According to r²SCAN, Au10BiCa in Pmmm has a mean interband ε″ (800–2500 nm) of 45.

According to r²SCAN, As3GePd4Sr2 in P-4m2 has a 4d-projected local density of states at the Fermi level per eV per strontium atom of 0.38, a 4d-projected local density of states at the Fermi level per eV per palladium atom of 0.44, a 4s-projected local density of states at the Fermi level per eV per germanium atom of 0.14, a 4p-projected local density of states at the Fermi level per eV per germanium atom of 0.43, a 4s-projected local density of states at the Fermi level per eV per arsenic atom of 0.057 and a 4p-projected local density of states at the Fermi level per eV per arsenic atom of 0.65.